| Compound | Space group | Method | ΔHf [eV per atom] |
|---|---|---|---|
| intermetallic BaPtAl2 | No. 160 | RPA@r²SCAN | -0.7 |
| Ga4C3 (gallium carbide) | No. 166 | r²SCAN-L | 0.4 |